DFT results

Calculations on pyridine adsorbed on W native oxide, modeled as a-WO3 with 4.1 OH/nm² (1.46 nm² surface unit cell) with ωB97M-V//r2SCAN+rVV10 (remark: not checked against measurements; one patch of a glass that a learned potential made) yield a molecular adsorption energy (negative if bound) of -1.17 eV.